DFT results

We ran PBEsol on HSE06 geometries on the $\mathrm{In_{Si}}$–$\mathrm{Sn_{Si}}$ center in Si (charge 0, spin 1/2, about C3v symmetry, nucleus: Si with 4 Si at 2.35 to 2.36 Å, 3.76 Å from the atom with the most spin, mean of 3 alike) and found that its spin density integrated over the atom's Voronoi cell is 0.027 electrons.